Cl6Cs2Si [#225] by AFQMC on cohesion (with the RPA's size correction) => cohesive energy from auxiliary-field quantum Monte Carlo 3.466 eV/atom, relative correlation contribution to the cohesive energy 34 %
Fe13Mn3 [#38] by r2SCAN => largest atomic magnetic moment 3.53 μ_B, saturation magnetization 2.21 T, modulus of the electron spin polarization P(E_F) 47 %, energy change from FM to the most stable non-FM ordering -9 meV per magnetic atom